Si3Ge (P-4m2) with Ti on 2.08% of the Si sites (7.5×10²⁰ cm⁻³), ordered alloy, periodic array of neutral dopants, site beside 2 Si and 2 Ge, at the undoped r2SCAN lattice, no spin-orbit coupling by TASK on r2SCAN geometries (remark: not checked against measurements) → centroid of the Ti d resonance in the conduction band with respect to the VBM 1.51 eV, Ti d-band minimum in the conduction band (relative to EV) 0.96 eV, highest energy of the Ti d manifold in the CB relative to the VB edge 2.64 eV, occupancy of the Ti d level in the conduction band 0.0 %, projection of the conduction-band Ti d level onto the Ti atom 55 %